Task: estimate the DFT-PBEsol result for scheelite LaNbO4 (biaxially strained by +1.6% in the (001) plane, cell otherwise fixed).
Answer: static dielectric constant 18
As measured, unstrained LaNbO4 (C2/c) has a static permittivity of 20 (ceramic, microwave frequency).

Q: What does DFT-r2SCAN give for CdSiAsP [I212121] (keeping the ZnSiAsP lattice)?
A: The static dielectric constant is 12.

Task: estimate the DFT-PBEsol result for Mg2Ge3S3Se2 [R-3m] (remark: doubtful).
Answer: static dielectric constant 187

Task: estimate the DFT-PBEsol result for Pb3TeO4I2 [Amm2].
Answer: static dielectric constant 30

Task: estimate the DFT-r2SCAN result for CuAl2Se3Br [Cm].
Answer: static dielectric constant 7

Task: estimate the DFT-PBEsol result for MgZnCdO3 [P1] (remark: doubtful).
Answer: static dielectric constant 9

Q: What does DFT-PBEsol give for BeCu2SiS4 [I-42m] (+2% isotropic strain within the (100) plane)?
A: The static dielectric constant is 9.

Task: estimate the DFT-PBEsol result for Na2PbI4 [Cmmm] (-1.2% biaxial strain in the (001) plane).
Answer: static dielectric constant 10

Task: estimate the DFT-PBEsol result for KNa3Pt2H4 [P-4m2] (remark: doubtful).
Answer: static dielectric constant 9

Task: estimate the DFT-PBEsol result for CsK3H4 [I4/mmm].
Answer: static dielectric constant 12

Q: What does DFT-PBEsol give for Mg6GeO8 [Fm-3m]?
A: The static dielectric constant is 9.

Task: estimate the DFT-r2SCAN result for K2CdSnS4 [I-42m].
Answer: static dielectric constant 8